Hg5Cl4 (C2/m) by r2SCAN → E_f -0.62 eV/atom